Task: estimate the HSE06 (relaxed in HSE06) result for an O vacancy holding one H in amorphous In-Ga-Zn oxide (In:Ga:Zn = 1:1:4) (remark: a learned potential made the glass; not checked against measurements; in r2SCAN it would probably ionise first at some sites).
Answer: standard deviation over sites of the lowest single-hop barrier (charge +1, from H on metal to a hydroxyl) 0.19 eV and standard deviation over sites of the lowest single-hop barrier (charge +1, H moves among the metals) 0.65 eV

Task: estimate the HSE06 (relaxed in HSE06) result for H_i in amorphous InGaZnO4 with a low mass density of 5.24 g/cm³ (remark: a learned potential made the glass; not checked against measurements; in r2SCAN it would probably ionise first at some sites; a larger cell would probably lower r2SCAN's barrier at some sites).
Answer: standard deviation over sites of the lowest single-hop barrier (charge -1, from H on metal to a hydroxyl) 0.44 eV

Q: What does HSE06 (relaxed in HSE06) give for an O vacancy occupied by two H in amorphous In-Ga oxide with In:Ga = 1:2 (remark: a learned potential made the glass; not checked against measurements)?
A: The standard deviation over sites of the lowest single-hop barrier (charge 0, H moves among the metals) is 0.42 eV.

Q: What does DD-PBE0 give for two H sitting in one O vacancy of amorphous In-Ga-Zn oxide having In:Ga:Zn = 2:1:2 (remark: a learned potential made the glass; not checked against measurements)?
A: The standard deviation over sites of the lowest single-hop barrier (charge 0, H moves among the metals) is 0.15 eV.

Task: estimate the HISS result for an O vacancy occupied by two H in amorphous Ga-Zn oxide with Ga:Zn = 5:1 (remark: a learned potential made the glass; not checked against measurements).
Answer: standard deviation over sites of the lowest single-hop barrier (charge 0, H moves among the metals) 0.30 eV, standard deviation over sites of the lowest single-hop barrier (charge 0, from two H on metals to one H on metal and a hydroxyl) 0.32 eV and standard deviation over sites of the lowest single-hop barrier (charge 0, from two H on metals to H2) 0.28 eV

Q: What does HSE06 give for two H sitting in one O vacancy of amorphous In-Ga-Zn oxide having In:Ga:Zn = 1:1:2 (remark: a learned potential made the glass; not checked against measurements; in r2SCAN it would probably ionise first at some sites)?
A: The standard deviation over sites of the lowest single-hop barrier (charge 0, H moves among the metals) is 0.39 eV, the standard deviation over sites of the lowest single-hop barrier (charge 0, from two H on metals to H2) is 0.37 eV and the standard deviation over sites of the lowest single-hop barrier (charge 0, from two H on metals to one H on metal and a hydroxyl) is 0.45 eV.

Q: What does HSE06 give for an O vacancy occupied by two H in amorphous In-Ga oxide with In:Ga = 1:1 (remark: a learned potential made the glass; not checked against measurements)?
A: The standard deviation over sites of the lowest single-hop barrier (charge 0, from two H on metals to one H on metal and a hydroxyl) is 0.14 eV and the standard deviation over sites of the lowest single-hop barrier (charge 0, H moves among the metals) is 0.58 eV.

Task: estimate the DD-PBE0 result for interstitial H in a non-crystalline In-Ga-Zn mixed oxide (In:Ga:Zn = 1:4:1 by moles of metal) (remark: a learned potential made the glass; not checked against measurements; in r2SCAN it would probably ionise first at some sites; a larger cell would probably lower r2SCAN's barrier at some sites).
Answer: standard deviation over sites of the lowest single-hop barrier (charge -1, from H on metal to a hydroxyl) 0.44 eV

Q: What does HISS give for H_O in a-InZnO (In:Zn = 5:1) (remark: a learned potential made the glass; not checked against measurements; in r2SCAN it would probably ionise first at some sites)?
A: The standard deviation over sites of the lowest single-hop barrier (charge +1, from H on metal to a hydroxyl) is 0.43 eV.

Task: estimate the HSE06 result for two H sitting in one O vacancy of amorphous In-Ga-Zn oxide having In:Ga:Zn = 2:3:1 (remark: a learned potential made the glass; not checked against measurements).
Answer: standard deviation over sites of the lowest single-hop barrier (charge 0, from two H on metals to one H on metal and a hydroxyl) 0.61 eV

Q: What does HSE06 (relaxed in HSE06) give for interstitial H in a non-crystalline In-Ga-Zn mixed oxide (In:Ga:Zn = 10:1:1 by moles of metal) (remark: a learned potential made the glass; not checked against measurements)?
A: The standard deviation over sites of the lowest single-hop barrier (charge +1, the proton moves to another O) is 0.25 eV.

Q: What does HSE06 (relaxed in HSE06) give for an O vacancy holding one H in amorphous In-Ga-Zn oxide (In:Ga:Zn = 5:1:6) (remark: a learned potential made the glass; not checked against measurements; in r2SCAN it would probably ionise first at some sites)?
A: The standard deviation over sites of the lowest single-hop barrier (charge +1, from H on metal to a hydroxyl) is 0.32 eV and the standard deviation over sites of the lowest single-hop barrier (charge +1, H moves among the metals) is 0.43 eV.